DFT results

| compound | symmetry | method | result |
|---|---|---|---|
| CsTl₂NbSe₄ | I4̄2m, no. 121 | r2SCANh | computed Eg^dir 3.047 eV |
| CuPd₅Cd₂ | I4/mmm, no. 139 | LDA | electronic DOS in a window of about ±0.2 eV centered on the Fermi energy 0.616 states/eV per atom |